Calculated properties

## oxygen vacancy near the Al2O3/In0.5Ga0.5As(110) interface, 4.2 Å into the amorphous Al2O3 from interface 2, the lower (110) face of In0.5Ga0.5As against Al2O3, at a site bonded to 3 Al
HSE06 hybrid DFT results
remark: one site in one model; one charge is only metastable; includes a wider rearrangement of the stack; a lower structure may be missing; this method missed its lab check
transition level above valence band of amorphous Al2O3 (+2/0): 4.15 eV
transition level below conduction band of amorphous Al2O3 (+2/0): 1.29 eV